4H-CSi, interstitial W atom (W_i), polytype 4H, total charge Q = 0 by r2SCAN (remark: such values missed their lab check) => initial-state C 1s BE shift vs. the perfect crystal (avg. of 3 atoms, 2.2 Å from defect center) 0.26 eV, initial-state C 1s BE shift vs. the perfect crystal (avg. of 3 atoms, 2.3 Å from defect center) 0.67 eV
cubic diamond (C), interstitial O atom (O_i), in the q = 0 charge state by r2SCAN (remark: such values missed their lab check) => initial-state C 1s BE shift vs. the perfect crystal (avg. of 2 atoms, 1.3 Å from defect center) 0.47 eV, initial-state C 1s BE shift vs. the perfect crystal (avg. of 2 atoms, 1.9 Å from defect center) -0.21 eV, initial-state C 1s BE shift vs. the perfect crystal (avg. of 2 atoms, 2.1 Å from defect center) -0.30 eV, initial-state C 1s BE shift vs. the perfect crystal (avg. of 2 atoms, 2.2 Å from defect center) 0.04 eV, initial-state C 1s BE shift vs. the perfect crystal (avg. of 2 atoms, 2.3 Å from defect center) -0.12 eV, initial-state C 1s BE shift vs. the perfect crystal (avg. of 4 atoms, 2.4 Å from defect center) 0.12 eV